Computed values

Ag2Tl2AsCl in Pmn21, (100) surface, 6.9 Å film | DFT (PBE) | conduction band minimum below the vacuum level 3.61 eV